First-principles data

We ran PET-OMAD-S (machine-learned potential) on In3Al3As5Sb (space group Cm) and found that its polycrystalline shear modulus in the Voigt-Reuss-Hill approximation is 27.68 GPa, its isotropic Young's modulus in the Voigt–Reuss–Hill (VRH) scheme is 71.45 GPa, its ν_VRH is 0.290, its empirical-model Hv is 4.180 GPa, its polycrystalline longitudinal elastic wave velocity vl is 4.404 km/s and its isotropic aggregate VS is 2.393 km/s.
When ordered GaP0.5As0.25Sb0.25 (space group P3m1, no. 156) is calculated with SG4, the polycrystalline shear modulus in the Voigt-Reuss-Hill approximation is 37.17 GPa, the isotropic Young's modulus in the Voigt–Reuss–Hill (VRH) scheme is 94.64 GPa, the elastic stiffness c11 is 120.4 GPa, the elastic stiffness c12 is 50.23 GPa, the elastic stiffness c13 is 33.15 GPa and the elastic stiffness c33 is 152.2 GPa.
We ran PET-OMAD-S (machine-learned potential) on ordered NbW0.5Mo4.5 (space group Immm, no. 71) and found that its polycrystalline shear modulus in the Voigt-Reuss-Hill approximation is 87.53 GPa, its isotropic Young's modulus in the Voigt–Reuss–Hill (VRH) scheme is 234.7 GPa, its max. Γ phonon freq. (computed cell) is 257.1 cm-1, its mixing energy relative to NbMo3 and WMo3 in the Immm structure is -3.523 meV/atom, its ν_VRH is 0.341 and its polycrystalline longitudinal elastic wave velocity vl is 5.768 km/s.
We ran MACE-MPA-0 (machine-learned potential) on Rh3Pt6ZnCd2 (space group C2/m, no. 12) and found that its polycrystalline shear modulus in the Voigt-Reuss-Hill approximation is 72.40 GPa, its isotropic Young's modulus in the Voigt–Reuss–Hill (VRH) scheme is 194.2 GPa, its max. Γ phonon freq. (computed cell) is 204.0 cm-1, its mixing energy relative to RhPt2Zn and RhPt2Cd in the Cmmm structure is 4.236 meV/atom, its ν_VRH is 0.341 and its polycrystalline longitudinal elastic wave velocity vl is 4.363 km/s.
We ran PET-OMAD-S (machine-learned potential) on InGaTe (space group P3m1, no. 156) and found that its polycrystalline shear modulus in the Voigt-Reuss-Hill approximation is 17.26 GPa, its isotropic Young's modulus in the Voigt–Reuss–Hill (VRH) scheme is 44.21 GPa, its elastic stiffness c11 is 56.37 GPa, its elastic stiffness c12 is 12.39 GPa, its elastic stiffness c13 is 30.03 GPa and its elastic stiffness c33 is 46.02 GPa.
When Cd3Zn3S2Se4 (space group P3m1, no. 156) is calculated with Stillinger-Weber (force field), the polycrystalline shear modulus in the Voigt-Reuss-Hill approximation is 34.21 GPa, the isotropic Young's modulus in the Voigt–Reuss–Hill (VRH) scheme is 87.43 GPa, the elastic stiffness c11 is 115.9 GPa, the elastic stiffness c12 is 44.74 GPa, the elastic stiffness c13 is 38.50 GPa and the elastic stiffness c33 is 115.1 GPa.
We ran MACE-MPA-0 (machine-learned potential) on Ni3ZnAl2 (space group P4/mmm, no. 123) and found that its polycrystalline shear modulus in the Voigt-Reuss-Hill approximation is 56.71 GPa, its isotropic Young's modulus in the Voigt–Reuss–Hill (VRH) scheme is 151.7 GPa, its elastic stiffness c11 is 183.7 GPa, its elastic stiffness c12 is 141.8 GPa, its elastic stiffness c13 is 142.3 GPa and its elastic stiffness c33 is 179.3 GPa.
We ran DFT-r2SCAN on MgTiIrAl (space group F-43m, no. 216) and found that its polycrystalline shear modulus in the Voigt-Reuss-Hill approximation is 80.68 GPa, its isotropic Young's modulus in the Voigt–Reuss–Hill (VRH) scheme is 207.6 GPa, its elastic stiffness c11 is 217.2 GPa, its elastic stiffness c12 is 134.2 GPa and its elastic stiffness c44 is 125.6 GPa.
When Al2TaC3 (space group P-3m1, no. 164) is calculated with PET-OMat-S (machine-learned potential), the polycrystalline shear modulus in the Voigt-Reuss-Hill approximation is 110.9 GPa, the isotropic Young's modulus in the Voigt–Reuss–Hill (VRH) scheme is 283.6 GPa, the elastic stiffness c11 is 413.2 GPa, the elastic stiffness c12 is 113.2 GPa, the elastic stiffness c13 is 125.5 GPa and the elastic stiffness c33 is 362.8 GPa.
When SrMgAg2Zn2 (space group P-3m1, no. 164) is calculated with PET-OMAD-S (machine-learned potential), the polycrystalline shear modulus in the Voigt-Reuss-Hill approximation is 24.07 GPa, the isotropic Young's modulus in the Voigt–Reuss–Hill (VRH) scheme is 62.50 GPa, the elastic stiffness c11 is 106.8 GPa, the elastic stiffness c12 is 50.16 GPa, the elastic stiffness c13 is 27.64 GPa and the elastic stiffness c33 is 64.61 GPa.
When BaAlIn2Ge (space group Imm2) is calculated with PET-OMat-S (machine-learned potential), the polycrystalline shear modulus in the Voigt-Reuss-Hill approximation is 13.85 GPa, the isotropic Young's modulus in the Voigt–Reuss–Hill (VRH) scheme is 37.12 GPa, the ν_VRH is 0.340, the polycrystalline longitudinal elastic wave velocity vl is 3.200 km/s, the isotropic aggregate VS is 1.577 km/s and the Debye temperature derived from elastic moduli is 174.0 K.
We ran DFT-PBEsol on rock-salt YAs (space group Fm-3m) and found that its polycrystalline shear modulus in the Voigt-Reuss-Hill approximation is 54.94 GPa, its isotropic Young's modulus in the Voigt–Reuss–Hill (VRH) scheme is 134.9 GPa, its elastic stiffness c11 is 199.9 GPa, its elastic stiffness c12 is 23.90 GPa, its elastic stiffness c44 is 39.69 GPa and its max. Γ phonon freq. (computed cell) is 202.2 cm-1.